Calculated properties

Sr2Pd3AlSi4 (space group P-4m2, no. 115), neutral Si-on-Pd antisite defect (SiPd) (5-fold site), 30 atoms per supercell by optB88-vdW → density of states within about 0.4 eV of the Fermi energy 0.346 states/eV per atom
CrB-type NbB (space group Cmcm), (100) surface, 6.6 Å film by HSE06 → calculated band gap 0.00 eV [lab value: bulk NbB (B_f, Cmcm): band gap 0 eV (a metal, no gap)]
ferroelectric LiNbO3 (space group R3c, no. 161), Li-site Sn (SnLi), 1 of 8 replaced by PET-OMat-S (machine-learned potential) → substitution energy E_sub 3.63 eV
CaMg6Gd (space group P-6m2, no. 187) by r2SCAN → density of states within about 0.4 eV of the Fermi energy 0.586 states/eV per atom, spin polarization near the Fermi level -1.76 %, largest on-site spin moment 7.514 μ_B
Nb2C (space group P-3m1), As substituting for Nb, 1 in 18 by HSE06 → density of states within about 0.4 eV of the Fermi energy 0.267 states/eV per atom
CsRbOsO4 (space group I-4) by PBEsol → heat of formation -1.40 eV/atom
Pb5SnS5Se (space group Pm, no. 6), neutral Pb monovacancy (VPb) (site 5 of 5), pure-element reservoirs, 24-atom supercell by PET-OMAD-S (machine-learned potential) → energy of formation 1.69 eV
Y3Rh2PdIn3 (10-10) (space group P-62m, no. 189), 12.9 Å thin film by r2SCAN → work function φ 3.40 eV
ordered IrSbTe0.5S0.5 (space group P2_1, no. 4) by r2SCAN → mean atomic volume 20.7 Å^3/atom
TiTaMoRh (110) (space group F-43m, no. 216), 6.6 Å thin film by r2SCAN+SOC → density of states within about 0.2 eV of the Fermi energy 0.815 states/eV per atom
Ta2WMo2Si3 (space group C2/c, no. 15), neutral Si monovacancy (VSi) (next to 4 Mo, 2 Si and 4 Ta), 32 atoms per supercell by r2SCAN → mean outward displacement of first-shell atoms from the defect site -0.026 Å, maximum atomic displacement in the host lattice 0.067 Å
BaGaSnH (space group P3m1) by r2SCAN+SOC → calculated smallest direct gap 0.420 eV